Computed values

When PtNiMg4S8 (space group C2/m, #12) is calculated with PBEsol+DMFT, the calculated band gap is 0.0 eV.

We ran DFT (LDA) on WHf3Si2C6 (space group P3m1, #156) and found that its density of electronic states g(E) within roughly 0.4 eV on either side of the Fermi level is 0.332 states/eV per atom.

We ran DFT (r2SCAN) on pavonite (Bi3AgS5) ((100) plane strained biaxially by -1.5%) and found that its me* is 0.34 m₀.

We ran MACE-MPA-0+D3(BJ) (machine-learned potential) on Al4Ga3InSb8 (space group R3m, #160) (remark: without LO-TO splitting) and found that its highest-frequency Γ mode without LO–TO splitting is 307 cm^-1.

When SnInMgSb (space group P4mm, #99) is calculated with DFT (r2SCAN) (remark: doubtful), the density of electronic states g(E) within roughly 0.2 eV on either side of the Fermi level is 0.363 states/eV per atom and the Fermi velocity averaged over the Fermi surface is 10.10 10⁵ m/s.

We ran MACE-MPA-0 (machine-learned potential) on Pd3Fe (space group I4/mmm, #139) and found that its V/N is 15 Å³ per atom.

We ran PET-OMAD-S (machine-learned potential) on SnHg2SiAs4 (space group Aem2, #39) and found that its E_f is 0.0 eV atom⁻¹.

When ZnPbS2O8 (space group P-3, #147) is calculated with TASK, the hole conductivity effective mass (directional harmonic mean) is 2.322 m₀.